{"formula": "CaClHS", "sg": "P63mc", "xc": "r²SCAN", "remark": "without LO-TO splitting", "ω_max(Γ) [cm⁻¹]": 2724}
{"formula": "TaNb2Hg6In3", "sg": "Cmmm", "case": "on the lattice of TaNb2Au6In3", "xc": "PBEsol", "remark": "without LO-TO splitting", "ω_max(Γ) [cm⁻¹]": 218}
{"formula": "Cd2Rh3Sb", "sg": "P-3m1", "xc": "HSE06", "V/N [Å3/atom]": 16}
{"formula": "Al6FeMn3", "sg": "Amm2", "xc": "AM05", "remark": "doubtful: it includes the strain energy of another functional's geometry", "ΔH_f [eV/atom]": -0.3}
{"formula": "CaO6PbW", "sg": "P312", "xc": "AM05", "hole effective mass (harmonic mean over directions) [m₀]": 3.953}
{"formula": "ClNa", "case": "under biaxial strain of +1.6% in the (110) plane", "xc": "PBEsol", "calculated band gap [eV]": 4.9, "measured": "unstrained ClNa (ClNa type, Fm-3m): band gap = 8.5 eV"}
{"formula": "VMoSb4", "sg": "Cm", "xc": "r²SCAN", "unit-cell edge length a [Å]": 10.05, "b-axis lattice constant [Å]": 3.624, "cell length c [Å]": 8.104, "density [g/cc]": 8.277, "mean nearest-neighbour (NN) spacing [Å]": 2.773, "conventional unit cell angle β [degrees]": 120.5}
{"formula": "8H-SZn", "case": "biaxially strained by +1.6% in the (11-20) plane, cell otherwise fixed", "xc": "vdW-DF-C09", "calculated smallest valence-to-conduction band gap at the same k-point [eV]": 2.037, "measured": "unstrained SZn (8H, P63mc): band gap = 3.83 eV"}
{"formula": "Cs2RbBr3", "sg": "P-3m1", "xc": "PBEsol", "remark": "without LO-TO splitting", "ω_max(Γ) [cm⁻¹]": 101}
{"formula": "ordered Cd0.25Zn0.75O", "sg": "P-4m2", "xc": "PBEsol", "remark": "without LO-TO splitting", "ω_max(Γ) [cm⁻¹]": 525}
{"formula": "AgRu5W2", "sg": "Amm2", "xc": "r²SCAN", "calculated band gap [eV]": 0.0}
{"formula": "SnGeSi6", "sg": "Cm", "xc": "r2SCAN0", "excess enthalpy over a mechanical mixture of C2/m SnSi3 and C2/m GeSi3 [meV atom⁻¹]": 0.061}
{"formula": "Ag3B", "sg": "P6322", "xc": "OFR2", "average DOS within approximately ±0.2 eV of the Fermi level [states/eV per atom]": 0.145}
{"formula": "AuCu3", "sg": "Pmmm", "xc": "r²SCAN", "average DOS within approximately ±0.2 eV of the Fermi level [states/eV per atom]": 0.280, "average Fermi velocity [10⁵ m/s]": 9.729, "Drude plasma energy ħω_p averaged over directions [eV]": 7.983, "ρ_0λ averaged over transport directions [10⁻¹⁶ Ω m²]": 8.449}
{"formula": "CoIn3Ni2", "sg": "Cmmm", "xc": "r²SCAN", "density [g/cc]": 8.498, "mean nearest-neighbour (NN) spacing [Å]": 2.583, "unit-cell edge length a [Å]": 5.145, "b-axis lattice constant [Å]": 9.228, "cell length c [Å]": 4.287, "average nearest-neighbor distance at the 10-coordinate Co site [Å]": 2.613}
{"formula": "AgCu4Pt4Ti", "sg": "Pmmm", "xc": "TM", "V/N [Å3/atom]": 14}
{"formula": "LiSrP", "sg": "P-6m2", "case": "+2.4% biaxial strain in the (11-20) plane, other dimensions held", "xc": "HSE06", "lowest q = 0 optical phonon frequency ν_opt (minus sign if imaginary) [cm⁻¹]": 109.6}
{"formula": "Ag2ZnBr4", "sg": "I-4", "xc": "r2SCANh", "calculated band gap [eV]": 3.2}
{"formula": "Br3ClCsInRb2", "sg": "Pm", "case": "biaxially strained by +1.6% in the (001) plane, cell otherwise fixed", "xc": "r²SCAN", "E(ε) − E(0) [meV atom⁻¹]": 1.869, "direction-averaged in-plane stress σ_ip (positive for tension) [GPa]": 0.442}
{"formula": "Hf3PtRh2", "sg": "P4/mmm", "xc": "r²SCAN", "remark": "doubtful", "V/N [Å3/atom]": 18}
{"formula": "SrLa2HfO6", "sg": "R3", "xc": "r²SCAN", "hole effective mass (harmonic mean over directions) [m₀]": 2.089}
{"formula": "Mg8Cu2AlZn", "sg": "P422", "xc": "SevenNet-l3i5 (machine-learned potential)", "lowest q = 0 optical phonon frequency ν_opt (minus sign if imaginary) [cm⁻¹]": 91.09}
{"formula": "Ag3AlGa2O6", "sg": "C2/m", "case": "-1% uniaxial strain along [001]", "xc": "DD-r2SCANH", "calculated band gap [eV]": 2.8}
{"formula": "Rh3TaZn2", "sg": "P4/mmm", "xc": "PBEsol", "bulk modulus B_0 [GPa]": 207}